{"compound": "AgZrPd2", "space_group": "#194", "method": "PET-OMAD-S (machine-learned potential)", "energy of formation [eV/atom]": -0.4}
{"compound": "CsCl-type YSb", "experiment": "YSb (NaCl type, Fm-3m): formation enthalpy = -50 kcal/mol", "method": "RPA@r²SCAN", "energy of formation [eV/atom]": -0.9}
{"compound": "La2Pd2Sn", "space_group": "#127", "method": "HSE06 hybrid DFT", "remark": "doubtful: it includes the strain energy of another functional's geometry", "energy of formation [eV/atom]": -1.0}
{"compound": "InGa3P3Sb", "space_group": "#156", "method": "PET-OMAD-S (machine-learned potential)", "energy of formation [eV/atom]": -0.2}
{"compound": "SmMn2Sn2", "space_group": "#139", "method": "DFT (PBEsol)", "energy of formation [eV/atom]": -0.2}
{"compound": "Cd4SnSe5", "space_group": "I-4", "method": "MACE-MPA-0 (machine-learned potential)", "energy of formation [eV/atom]": -0.5}
{"compound": "CoRhAl4", "space_group": "Cmmm", "method": "DFT (PBEsol)", "energy of formation [eV/atom]": -0.6}
{"compound": "CsBaI3", "space_group": "#63", "method": "HSE06 hybrid DFT", "energy of formation [eV/atom]": -2.0}
{"compound": "Ni2CuSn", "space_group": "#123", "method": "HSE06 hybrid DFT", "energy of formation [eV/atom]": -0.1}
{"compound": "MoSn2S6", "space_group": "#162", "method": "DFT-LDA", "remark": "doubtful: it includes the strain energy of another functional's geometry", "energy of formation [eV/atom]": -0.5}
{"compound": "UPdCu4", "space_group": "#216", "method": "DFT (PBEsol)", "energy of formation [eV/atom]": -0.1}
{"compound": "TaTi5Pt2", "space_group": "#115", "method": "r2SCAN meta-GGA", "energy of formation [eV/atom]": -0.7}